First-principles data

Q: What does DFT (r2SCAN) give for Sc3Zr2N4 (C2/m) (spin-orbit: if heavy)?
A: The r2SCAN resistivity of a square wire of width 8 nm at 300 K, including any spin-orbit correction is 32.3 μΩ cm.

Task: estimate the DFT-PBEsol result for Co7Ge (Pmm2, #25).
Answer: mean spin polarization of the phonon-limited electrical conductivity 91 %, maximum spin polarization of the phonon-limited current over all directions 93 %, magnitude of the mean phonon-limited current spin polarization 91 % and phonon-limited electrical resistivity at 300 K in the lowest-resistivity direction 10.68 μΩ cm

Task: estimate the Boltzmann equation in r2SCAN result for Sc3MoO6 (Ia-3, #206) (temperature: 300) (remark: without scattering by spins).
Answer: κl,avg at T = 300 K (r²SCAN) 13.01 W/m·K, smallest principal value of the lattice thermal conductivity tensor at 300 K from the Boltzmann transport equation with r²SCAN 13.01 W/m·K and anisotropy factor κ_lat(max)/κ_lat(min) at T = 300 K from the BTE with the r2SCAN meta-GGA 1.00

Task: estimate the HSE06, on the structure from r2SCAN+U, of the electrons alone, at long wavelengths result for Cu3TiO4 (P2/m, #10).
Answer: optical birefringence 0.282 and index of refraction (n) 2.421

Q: What does DFT (r2SCAN) give for YZrN2 (R-3m, #166) (spin-orbit: if heavy)?
A: The Allen–Dynes logarithmic average frequency is 37.5 meV, the clean-limit London penetration depth (r2SCAN, with any spin-orbit correction) is 39 nm, the ξ_clean (r²SCAN, incl. spin-orbit coupling correction, if any) is 461 nm, the r2SCAN pairing gap variation over the Fermi surface, with spin-orbit correction if any is 41 % and the r2SCAN λ⟨ω²⟩ with spin-orbit correction where applied is 909 meV².

Task: estimate the DD-RSH-CAM with spin-orbit coupling result for Ag2BeSnS4 (I-42m, #121).
Answer: calculated electronic band gap 1.85 eV

Q: What does Ziman's formula (on r2SCAN's electron-phonon coupling, with PBEsol's spin-orbit correction) give for TaBeB (P-6m2, #187)?
A: The (1/ρ)(dρ/dT) of the phonon-limited resistivity at 300 K in r2SCAN with any SOC correction is 0.481 % per K.

Task: estimate the r2SCAN+rVV10 result for a (101)-oriented surface of As16S17 (P1, #1).
Answer: surface formation energy 0.15 J/m2

Q: What does DFT (r2SCAN) give for CaLaGe3 (Fmmm, #69)?
A: The mass per unit volume is 5.08 g/cm³, the energy relative to competing phases is 18 meV/atom, the cohesion energy is 4.28 eV/atom and the density of states at the Fermi level is 0.16 per eV per atom.

Q: What does DFT (r2SCAN) give for orthorhombic LaYO3 (Pnma)?
A: The enthalpy of formation is -3.76 eV/atom.

Q: What does DFT (r2SCAN) give for the (102) surface of Ba2MnZn2As2O2 (I4/mmm)?
A: The vacuum work function is 2.32 eV.

Task: estimate the DFT (r2SCAN) result for Ti3GeO8 (Amm2, #38).
Answer: high-frequency dielectric constant ε∞ (r2SCAN) 6.07